Calculated properties

According to EAM (force field), AlAuTi(110) [I4mm] (8.3 Å thick layer) has a surface energy of 1.06 J/m².
According to PET-OMat-S (machine-learned potential), Mo<sub>3</sub>ZrHf<sub>2</sub>N<sub>6</sub> [P-62m] has a volume of 11.0 Å³ per atom.
At the DFT-LDA level, the (100) surface of CdHgSSe [Pmn21] (4.2 Å film) shows an ionization potential of 6.00 eV.
At the r2SCAN+SOC level, ScY<sub>5</sub>P<sub>2</sub>As<sub>3</sub>Sb [Cm] (remark: doubtful: it includes the strain energy of another functional's geometry) shows an energy of mixing from Sc6P2As3Sb and Y6P2As3Sb in the C2/m structure of 24.62 meV/atom.
At the r2SCAN+SOC level, Mo<sub>5</sub>V<sub>5</sub>Nb<sub>2</sub> [C2/m] shows a density of states within about 0.4 eV of the Fermi level of 0.890 states/eV per atom.
According to rVV10, a freestanding sheet of CdI2-type VBr<sub>2</sub> (2-layer slab) (remark: not the ground state) has an electron affinity of 3.49 eV.
At the OFR2 level, Ru<sub>3</sub>VSi<sub>2</sub> [P4/mmm] (remark: doubtful) shows a net magnetic moment of 0.13 μB per atom.
At the DFT-LDA level, arsenic at the tellurium position (As<sub>Te</sub>) (site 3 of 7) in Zn<sub>4</sub>Cd<sub>3</sub>Te<sub>7</sub> [P1] (1 out of 14) (remark: doubtful: it includes the strain energy of another functional's geometry) shows a substitution energy of 1.20 eV.
At the SevenNet-0 (machine-learned potential) level, Sn<sub>2</sub>Pd<sub>6</sub>Sc [P-62m] shows a volume of 17.1 Å³ per atom.
At the GGA-PBEsol level, the (100) surface of ZrRhCuSi2 [I-4m2] (3.7 Å film) shows a work function of 4.46 eV.
According to SOGGA, a neutral carbon interstitial defect (C<sub>i</sub>) in CuRh<sub>2</sub>Zr [P4/mmm] (32-atom cell, chemical potentials of the pure elements) (remark: doubtful: it includes the strain energy of another functional's geometry) has a formation energy of -0.94 eV.
At the r²SCAN level, Au substituting for Pd (site 1 of 4) in CoPdNi [P3m1] (25% Au) (remark: doubtful) shows a lattice constant c of 25.08 Å.
According to SevenNet-0 (machine-learned potential), NbTiZrN<sub>3</sub> [C2/c] has a shear modulus (Hill average) of 91.10 GPa, a Young's modulus (Hill average) of 246.4 GPa, a Poisson's ratio (Hill average) of 0.352, a longitudinal speed of sound in a polycrystal of 7.631 km/s, a transverse speed of sound in a polycrystal of 3.644 km/s and an elastic Debye temperature of 547.8 K.
At the AM05 level, Sn<sub>2</sub>Pb<sub>4</sub>ZnMgSe<sub>4</sub>S<sub>4</sub> [Pm] (remark: doubtful: it includes the strain energy of another functional's geometry) shows an energy of mixing from MgPb2SnSe2S2 and ZnPb2SnSe2S2 in the P21/m structure of 1.089 meV/atom.
According to GGA-PBEsol, SnAu<sub>3</sub>Sc<sub>4</sub> [C2/m] has a density of states within about 0.4 eV of the Fermi level of 0.894 states/eV per atom.
According to PET-MAD-S 1.6 (machine-learned potential), AlCuGe [F-43m] has a lowest optical phonon at the zone centre (negative if imaginary) of 200.2 cm⁻¹.